polar orthorhombic (Pca21) HfO2 with Ti on 6.25% of the cation sites, (001) film at +2% biaxial strain, one quasi-random Hf30Ti2O64 cell, uniform polarization reversal with the polar and spacer layers swapping roles | LDA (remark: the same calculation in r2SCAN+rVV10 missed its lab check; probably an upper bound; real films switch at far lower fields) | intrinsic coercive field from the path's steepest slope (forward): 35.7 MV/cm | intrinsic coercive field from the path's steepest slope (backward): 29.6 MV/cm
polar orthorhombic (Pca21) Hf0.25Zr0.75O2 with Sc on 6.25% of the cation sites and compensating vacancies on 1.56% of the O sites, stress-free, one quasi-random Zr23Hf7Sc2O63 cell, uniform polarization reversal with the polar and spacer layers swapping roles | r2SCAN (remark: the same calculation in r2SCAN+rVV10 missed its lab check; real films switch at far lower fields) | intrinsic coercive field from the path's steepest slope (forward): 9.7 MV/cm | intrinsic coercive field from the path's steepest slope (backward): 8.7 MV/cm